We ran DFT (LDA) on Si2GeO6 (space group C222, orthorhombic) (-2% biaxial strain in the (001) plane) and found that its longest distance from Si to its first shell of neighbours is 1.609 Å and its strain normal to the (001) plane is 2.461 %. When RhRe (space group P4/mmm, tetragonal) (+2% uniaxial strain along [110]) is calculated with DFT-r2SCAN, the density of states within about 0.2 eV of the Fermi level is 0.910 states/eV per atom and the mean Fermi velocity is 5.091 10⁵ m/s. When a sheet of AlSe is calculated with DFT-PBEsol, the calculated smallest direct gap is 2.599 eV. When GaIn3Se4 (space group I-42m, tetragonal) is calculated with DFT (LDA), the volume is 25 Å³/atom. When Be5Au (space group F-43m) is calculated with DFT-PBEsol, the calculated band gap is 0.0 eV. When W3MoO12 (space group Pmm2) is calculated with PBE0, the calculated smallest direct gap is 2.189 eV. We ran DFT (LDA) on D022 tantalum trialuminide (+2% uniaxial strain along [110], other dimensions held) and found that its calculated band gap is 0.0 eV. In the lab, unstrained TaAl3 (I4/mmm) shows a band gap of 0 eV (metallic, no gap). We ran DFT-r2SCAN on Rh2LiAs (space group Fm-3m, cubic) (at 6 GPa) and found that its density of states within about 0.2 eV of the Fermi level is 0.510 states/eV per atom and its mean Fermi velocity is 3.099 10⁵ m/s. We ran DFT-PBEsol on Cu2NiAg (space group R-3m, rhombohedral) and found that its density of states within about 0.2 eV of the Fermi level is 0.541 states/eV per atom, its mean Fermi velocity is 5.397 10⁵ m/s, its Drude plasma energy (mean over directions) is 6.118 eV, its Drude plasma energy (in the basal plane) is 6.268 eV, its Drude plasma energy (along c) is 5.806 eV and its resistivity times mean free path, ρλ (mean over directions) is 8.179 10⁻¹⁶ Ω m². We ran revTPSS on Cd5SeTe4 (space group R3m, rhombohedral) and found that its mean electron mass is 0.07 m_e. When ZrHfSc4O10 (space group Amm2, orthorhombic) (-1.5% biaxial strain in the (001) plane) is calculated with DFT-PBE (remark: doubtful), the mean electron mass is 2.40 m_e. When SnTiPb2O6 (space group P4/mmm, tetragonal) is calculated with DFT-r2SCAN, the volume is 13 Å³/atom. We ran DFT-r2SCAN on trihafnium tetranitride (space group I-43d, cubic) and found that its volume is 15 Å³/atom. When Hg2AsI (space group R3m, rhombohedral) is calculated with PBE+D3(BJ), the lattice constant a is 4.525 Å, the lattice constant c is 22.89 Å, the density is 7.400 g/cm³ and the mean distance to the nearest neighbour is 2.692 Å. We ran DFT (LDA) on scandium (space group R-3m, rhombohedral) and found that its calculated band gap is 0.0 eV. As measured, Sc (phase not stated) has a band gap of 0 eV (metallic, no gap). We ran MACE-MPA-0 (machine-learned potential) on In2KCP (space group P4mm, tetragonal) and found that its energy of formation is 0.4 eV/atom.